Computed values

a (1 0 0)-oriented TiPtSi2 surface (#31) (slab thickness = 7.1 Å) was studied in GGA-PBEsol, where its ⟨dNN⟩ equals 2.458 Å, its slab thickness between the outermost nuclei equals 5.428 Å and its separation of the closest pair of atoms equals 2.353 Å.